We ran r²SCAN+rVV10 on Ta2O5 [Pmm2] (-1% biaxial strain in the (001) plane) and found that its electron band mass is 0.59 mₑ.
We ran PBEsol on rhombohedral ordered PbS0.5Te0.5 [R-3m] and found that its electron band mass is 0.12 mₑ.